[DFT-r2SCAN] niobium metal (space group Im-3m), suspended 1.73 nm diameter [111]-oriented nanowire, 37 atoms in one repeat length (remark: magnetic here, unlike the bulk, perhaps spuriously; functionals differ widely on its moments; its moments gain little, and may vanish with more k-points; another spin state competes): largest atomic moment, m_max = 0.14 μB, min. on-site moment μ_min (negative if antiparallel to μ_max) = -0.10 μB, sum of local magnetic moments per 37-atom cell = 0.02 μB